At the r2SCAN+U level, YMnCrO5 (P21/c) shows a N<sub>v</sub> at room temperature of 1.8e+20 per cm³, an E(VB) − E(VB−1) in the spin channel of the valence-band maximum of 0.00 eV and an energy distance to the opposite-spin VBM of 1.35 eV.

At the r2SCAN+rVV10 level, Ba<sub>6</sub>BiPo<sub>2</sub>I<sub>3</sub> (C2/m) shows a volume per atom of 44.2 Å³ per atom.

According to HSE, CuFe<sub>2</sub>Ti<sub>3</sub>(PO<sub>4</sub>)<sub>6</sub> (P1) has a calculated energy band gap of 2.36 eV.

According to HSE, ordered CdTe<sub>0.5</sub>Se<sub>0.5</sub> (R3m) has a calculated energy band gap of 1.06 eV.